Computed values

Q: What does r²SCAN give for wurtzite BeO (+1.5% biaxial strain in the (11-20) plane)?
A: The strain normal to the (11-20) plane is -0.627 %.

Task: estimate the HSE result for Cs2CaMgI2Br4 (I4/mmm).
Answer: theoretical band gap 4.56 eV

Task: estimate the r²SCAN result for rhombohedral CdTlAs3O6 (No. 146).
Answer: mean electron mass 0.86 m_e

Task: estimate the ωB97X result for tetragonal B2NAs (No. 115) (at 2.5 GPa).
Answer: theoretical band gap 5.59 eV

Q: What does LDA give for tetragonal intermetallic IrPtCu (No. 129)?
A: The energy of formation is -0.04 eV/atom.

Task: estimate the HSE result for tetragonal Ba2InO3Br (No. 129) (+2% biaxial strain in the (001) plane, other dimensions held).
Answer: theoretical smallest direct gap 3.576 eV

Q: What does r²SCAN give for tetragonal Pt5InP (platinum indium phosphide) (No. 123) (remark: doubtful)?
A: The resistivity from phonons at 300 K (in the basal plane) is 19.06 μΩ cm, the resistivity from phonons at 300 K (along c) is 13.56 μΩ cm, the electron-phonon coupling constant λ is 0.176 and the electrons' mean free path at 300 K is 21.47 nm.

Task: estimate the GGA-PBEsol result for rhombohedral CdZnSeTe (No. 160) (+1.6% biaxial strain in the (10-10) plane, other dimensions held).
Answer: energy relative to the unstrained cell 4.502 meV/atom and mean in-plane stress, positive in tension 1.781 GPa